Calculated properties

the gas-phase abstraction pathway from Al(C2H5)3 + F to Al(CH3CH)(C2H5)2 + HF was studied in ωB97X-D3(BJ), where its Hirshfeld partial charge on the Al atom of the first product equals 0.53 e, its F-H distance (new bond, second product) equals 0.93 Å, its MBO(F–H) for the new bond in the second product equals 0.97 and its q(F) (Hirshfeld, second product) equals -0.22 e.